Simulation summary

Crystal, System, Method, Remark, ¹⁷⁷Hf principal hyperfine coupling constant (smallest in magnitude) [MHz], Intermediate-magnitude principal value of the ¹⁷⁷Hf hyperfine tensor [MHz], Principal component of A(¹⁷⁷Hf) with the largest absolute value [MHz]
monoclinic HfO2, "Hf vacancy defect, charge -3, spin 1/2, about C1 symmetry, nucleus: Hf with 7 O at 2.03 to 2.28 Å, 2.05 Å from the atom with the most spin", HSE06, this charge is never the stable one; the isotropic part lacks core polarization, -18.2, -21.8, -22.7